First-principles data

r2SCAN+SOC gives conduction-band electrons in LiLa2VO6 in P-1, no. 2 (remark: The electrons are so heavy that they may hop rather than move in bands, which the calculation assumes) a maximum power factor divided by relaxation time at 300 K of 5.4 ×10¹⁰ W/(m K² s), a maximum power factor divided by relaxation time at 600 K of 5.0 ×10¹⁰ W/(m K² s) and a maximum power factor divided by relaxation time at 900 K of 4.1 ×10¹⁰ W/(m K² s). HSE06+SOC gives p-type carriers in yttrium iodide in R-3, no. 148 a maximum power factor divided by relaxation time at 300 K of 6.5 ×10¹⁰ W/(m K² s), a maximum power factor divided by relaxation time at 600 K of 18 ×10¹⁰ W/(m K² s) and a maximum power factor divided by relaxation time at 900 K of 25 ×10¹⁰ W/(m K² s). HSE06+SOC predicts that holes in Ba4B2ON4 in Cmce has a maximum power factor divided by relaxation time at 300 K of 14 ×10¹⁰ W/(m K² s), a maximum power factor divided by relaxation time at 600 K of 21 ×10¹⁰ W/(m K² s) and a maximum power factor divided by relaxation time at 900 K of 26 ×10¹⁰ W/(m K² s). HSE06+SOC gives p-type carriers in orthorhombic tungsten diphosphide a maximum power factor divided by relaxation time at 300 K of 0.078 ×10¹⁰ W/(m K² s), a maximum power factor divided by relaxation time at 600 K of 0.38 ×10¹⁰ W/(m K² s) and a maximum power factor divided by relaxation time at 900 K of 1.1 ×10¹⁰ W/(m K² s). r2SCAN+SOC predicts that electrons in SrAl2Ge2 in P-3m1 (remark: The undoped crystal's own electrons and holes change the coefficient by 10 μV/K or more up to 10²⁰ per cm³ at 300 K, up to 10²⁰ at 600 K and up to 10²⁰ at 900 K, and the second set's often at heavier doping and lower temperature too. Those values hang on the overlap, and on giving electrons and holes the same relaxation time. r2SCAN can close a real gap. HSE06 gives these bands no gap) has a maximum power factor divided by relaxation time at 300 K of 11 ×10¹⁰ W/(m K² s), a maximum power factor divided by relaxation time at 600 K of 38 ×10¹⁰ W/(m K² s) and a maximum power factor divided by relaxation time at 900 K of 71 ×10¹⁰ W/(m K² s). r2SCAN+SOC predicts that p-type carriers in low albite (NaAlSi3O8) (remark: The holes are so heavy that they may hop rather than move in bands, which the calculation assumes) has a maximum power factor divided by relaxation time at 300 K of 8.5 ×10¹⁰ W/(m K² s), a maximum power factor divided by relaxation time at 600 K of 10 ×10¹⁰ W/(m K² s) and a maximum power factor divided by relaxation time at 900 K of 9.9 ×10¹⁰ W/(m K² s). HSE06+SOC predicts that conduction-band electrons in BaGaGeH in P3m1, no. 156 has a maximum power factor divided by relaxation time at 300 K of 16 ×10¹⁰ W/(m K² s), a maximum power factor divided by relaxation time at 600 K of 46 ×10¹⁰ W/(m K² s) and a maximum power factor divided by relaxation time at 900 K of 79 ×10¹⁰ W/(m K² s). HSE06+SOC predicts that holes in SnTa2O6 in C2/c has a maximum power factor divided by relaxation time at 300 K of 6.9 ×10¹⁰ W/(m K² s), a maximum power factor divided by relaxation time at 600 K of 14 ×10¹⁰ W/(m K² s) and a maximum power factor divided by relaxation time at 900 K of 20 ×10¹⁰ W/(m K² s).